1. a-In–Ge–Te–Se (18 at.% In, 27 at.% Ge, 26 at.% Te and 29 at.% Se): r2SCAN+rVV10 (remark: a learned potential made the glass) density 5.324 g/cm³, Young's modulus 28.083 GPa, mean coordination 3.210, mean bond length 2.681 Å, formation energy -0.213 eV/atom
2. amorphous W60Si40: r2SCAN (remark: a learned potential made the glass) density 13.6 g/cm³
3. a-AlZrOx (Al:Zr = 77:23): r2SCAN+rVV10 (remark: a learned potential made the glass) density 3.87 g/cm³
4. a-Si-Y-O-N (cation ratio Si:Y = 71:29, N/(N+O) = 0.39): r2SCAN+rVV10 (remark: a learned potential made the glass) density 3.55 g/cm³
5. a-Ge–Sb–Se (6 at.% Ge, 34 at.% Sb and 60 at.% Se): r2SCAN+rVV10 (remark: a learned potential made the glass) density 4.99 g/cm³
6. a-SiMgOx (Si:Mg = 95:5): r2SCAN+rVV10 (remark: a learned potential made the glass) density 2.24 g/cm³
7. amorphous Hf68Al32 oxide: r2SCAN+rVV10 (remark: a learned potential made the glass) density 7.919 g/cm³, Young's modulus 158.887 GPa, mean coordination of the cations 5.910, mean bond length 2.033 Å, formation energy -3.586 eV/atom
8. a-Al-Si-O-N (cation ratio Al:Si = 62:38, N/(N+O) = 0.43): r2SCAN+rVV10 (remark: a learned potential made the glass) density 2.96 g/cm³
9. a-Si–As–Se (11 at.% Si, 38 at.% As and 51 at.% Se): a learned potential density 3.872 g/cm³, number density 32.459 atoms/nm³, mean coordination 2.609
10. a-Zn₀.₄₃Al₀.₃₃Sn₀.₂₄Ox: r2SCAN+rVV10 (remark: a learned potential made the glass) density 4.973 g/cm³, Young's modulus 108.233 GPa, mean coordination of the cations 4.647, mean bond length 1.947 Å, formation energy -2.174 eV/atom
11. amorphous Ti73Bi27 oxide: r2SCAN+rVV10 (remark: a learned potential made the glass) density 5.52 g/cm³
12. W–B metallic glass (63 at.% W and 37 at.% B): r2SCAN (remark: a learned potential made the glass) density 16.0 g/cm³